Simulation summary

compound	case	theory	remark	result
the gas-phase reaction LaEtCl2 → LaCl2 + Et	-	a collision-limit estimate on PBE0-D3(BJ)	not checked against measurements	upper limit of log10 k∞ (k∞ in s⁻¹) at 200 °C -10.1; upper limit of log10 k∞ (k∞ in s⁻¹) at 300 °C -5.0; upper limit of log10 k∞ (k∞ in s⁻¹) at 400 °C -1.4
gaseous Si(CF3)Cl	name: chloro(trifluoromethyl)silicon	CCSD(T)//ωB97X-D3(BJ)	not checked against measurements	vertical IP 10.13 eV; ionization energy (adiabatic) 9.63 eV; E(neutral) − E(anion) with both at the neutral equilibrium geometry 1.52 eV; E(neutral) − E(anion) at the anion's equilibrium geometry 1.96 eV
(100) facet of δ-Ni₂Si (b < a < c setting), Ni-terminated, with adsorbed SiF	1.05 nm² surface supercell	optB88-vdW//rev-vdW-DF2	not checked against measurements; the surface itself rearranges; at best metastable in rev-vdW-DF2	average formation energy per adsorbate at a coverage of 15.3 nm⁻², relative to gas-phase HF, SiH₄ and H₂ -1.12 eV
non-crystalline In₂O₃	O atom (bonded to 4 In; 3.25 Å from the defect) at an O vacancy (charge +2; the missing O was bonded to 3 In; nearest metals In at 2.5 Å, In at 2.7 Å, In at 2.8 Å, In at 2.9 Å and In at 3.6 Å)	r2SCAN	such values missed their lab check; a learned potential made the glass	¹⁷O quadrupole coupling C_Q (eQV_zz/h) 4.35 MHz; asymmetry η_Q of the quadrupole coupling tensor 0.33
Cu solutes at the symmetric Σ11 (113)[11̄0] tilt boundary in fcc Rh	substitutional at Rh site, 1.19 solute atoms/nm²	r2SCAN	-	closest Cu-Rh approach 2.51 angstrom; q_Bader(Cu solute) 0.23 e; additional expansion perpendicular to the boundary plane vs. the clean boundary -0.01 angstrom
missing O atom near the interface of a GeO₂ film on Ge(001)	2-coordinated site (all Ge) in amorphous GeO₂, 2.5 Å away from interface 2	HSE06	one site in one model	total spin moment in charge state 0 0.00 μ_B; smallest Ge-Ge interatomic distance across the vacant site (charge state 0) 2.62 angstrom
CH₃CCHCCH₂/RhAl(110) with mixed Al/Rh termination	-	optB88-vdW//rev-vdW-DF2	the same calculation in rev-vdW-DF2 missed its lab check	formation energy referenced to gas-phase CH₄ and H₂ 4.95 eV
gas-phase electron-impact dissociative ionization SiCl(SH) + e⁻ → SH⁺ + SiCl + 2e⁻	-	B2GP-PLYP-D3(BJ)//ωB97X-D3(BJ)	not checked against measurements	thermochemical threshold at 0 K 13.89 eV
hydroxylated monoclinic HfO₂(1̄11) surface (2.3 terminal OH/nm², 2.3 bridging OH/nm²)	O atom (bonded to C and Si, and to Hf of the surface) of intact adsorbed SiMe3(OEt), surface coverage 0.76 nm⁻²	r²SCAN ΔSCF on r²SCAN+rVV10 geometries	not checked against measurements	core-level O 1s binding-energy shift (relative to O bonded to C and Si in gaseous SiMe3(OEt)) 0.42 eV; initial-state part of the O 1s shift (relative to O bonded to C and Si in gaseous SiMe3(OEt)) 1.89 eV; final-state (screening) part of the O 1s shift (relative to O bonded to C and Si in gaseous SiMe3(OEt)) -1.47 eV
ZB Al₀.₈₃Sc₀.₁₇N containing 8.33% yttrium (cation basis)	stress-free, Al₃₆Sc₈Y₄N₄₈ SQS supercell, one configuration	r2SCAN	not checked against measurements	a-axis lattice parameter 4.526 angstrom
PtSi(011) slab with one Sb atom substituted at the Pt site 1.0 Å below its Si-terminated surface	lattice constants ordered b < a < c, antimony displaced from the site upon relaxation	RPBE on rescaled rev-vdW-DF2 geometries	the same calculation in rev-vdW-DF2 missed its lab check on pure metals	substitution energy E_sub with SbH₃ gas minus 3/2 H₂ as the Sb reservoir and solid Pt as the Pt reservoir 0.37 eV
interstitial P in the subsurface of Ni/Si-terminated NiSi(111)	axes b < a < c, 1.3 P atoms/nm², most stable site up to 2.15 Å deep	rev-vdW-DF2	metastable, as a structure with a displaced host atom lies over 1 eV lower	signed vertical distance of P above the clean slab's top atoms -1.83 angstrom; P–Si nearest-neighbour distance 2.26 angstrom; P–Ni nearest-neighbour distance 2.29 angstrom; Bader charge of the phosphorus atom -0.89 e
the gas-phase reaction Ru(allyl)2(cod) + H2 → Ru(allyl)H(cod) + propene	cod: 1,5-cyclooctadiene	CCSD(T)//PBE0-D3(BJ)	not checked against measurements; oxidative addition wasn't searched	one-step enthalpic barrier at 298 K, measured from the isolated reactants 118.4 kJ mol⁻¹
5-layer stack of BN in Ab Bc Cb Bc Ca stacking	site order: bottom to top, uppercase = anion	optB86b-vdW	not checked against measurements	VBM energy with the top-side vacuum level set to zero -5.721 eV; conduction band edge E_c relative to the vacuum level on the upper side -1.620 eV
gallium nitride	complex of O at the N position and a Ga vacancy (ON–VGa), charge +1, spin 3/2, about Cs symmetry, nucleus: Ga with 4 N at 1.93 to 1.94 Å, 1.94 Å from the atom with the most spin, mean of 2 alike	r²SCAN on HSE06 geometries	a state with opposed spins is lower; the ground state is unsure	⁶⁹Ga quadrupolar coupling constant C_Q 9.59 MHz; N↑ − N↓ in the atom's Voronoi cell -0.004 electrons
F/t-WSi₂(112) adlayer system with atomic F on the Si termination	1.24 nm² surface supercell	r²SCAN+rVV10//rev-vdW-DF2	not checked against measurements; the surface itself rearranges; may be far too high, as forms that rebuild the surface were set aside	integral formation energy per adsorbate at 19.3 nm⁻², referred to gaseous F₂ -4.01 eV; integral formation energy per adsorbate at 23.3 nm⁻², referred to gaseous F₂ -3.82 eV